When the ordered Hf0.5Ti0.5Si (010) surface (Pmc2_1, orthorhombic) (15.4 Å film) is calculated with LDA, the density of states within about 0.2 eV of the Fermi energy is 0.631 states/eV per atom.
We ran LDA on the BaAlSi (11-20) surface (P-6m2, hexagonal) (6.4 Å film) (remark: doubtful) and found that its density of states within about 0.2 eV of the Fermi energy is 0.429 states/eV per atom.
We ran vdW-DF-cx on the L12 Fe3Pt (111) surface (4.3 Å film) and found that its density of states within about 0.2 eV of the Fermi energy is 1.202 states/eV per atom, its spin polarization near the Fermi level is -63.09 % and its largest atomic spin magnetic moment is 2.973 Bohr magnetons.
When the WC-type MoP (11-20) surface (4.9 Å film) is calculated with rev-vdW-DF2 (remark: doubtful), the density of states within about 0.2 eV of the Fermi energy is 0.420 states/eV per atom.
When HfVS4 (C2/m, monoclinic) is calculated with PBE, the density of states within about 0.2 eV of the Fermi energy is 0.473 states/eV per atom, the spin polarization near the Fermi level is 88.47 % and the largest atomic spin magnetic moment is 1.041 Bohr magnetons.
We ran rSCAN on a thin (0001)-oriented layer of La (about 9 Å thick, with Sc for the outermost La) (remark: doubtful: the average over energy may be far from the value at the Fermi level itself, and can even change the other way) and found that its density of states within about 0.2 eV of the Fermi energy is 3.094 states/eV per atom.
We ran r2SCAN+SOC on the (001) surface of rock-salt HfC (Fm-3m) (7.0 Å film) and found that its density of states within about 0.2 eV of the Fermi energy is 0.142 states/eV per atom.
We ran PBE on the ordered Hf0.5Ti0.5N (110) surface (P4/mmm, tetragonal) (11.1 Å film) and found that its density of states within about 0.2 eV of the Fermi energy is 0.410 states/eV per atom.
We ran PBEsol on the Nb2VSi6 (001) surface (C222, orthorhombic) (19.5 Å film) and found that its density of states within about 0.2 eV of the Fermi energy is 0.614 states/eV per atom.
We ran PBEsol on the MnP-type NiSi (100) surface (Pnma, orthorhombic) (5.1 Å film) and found that its density of states within about 0.2 eV of the Fermi energy is 0.744 states/eV per atom.
We ran rev-vdW-DF2 on the AgIn (100) surface (C2/m, monoclinic) (14.4 Å film) (remark: doubtful) and found that its density of states within about 0.2 eV of the Fermi energy is 0.336 states/eV per atom.
We ran PBEsol on a thin (10-10)-oriented layer of Zr (about 11 Å thick) and found that its density of states within about 0.2 eV of the Fermi energy is 1.406 states/eV per atom.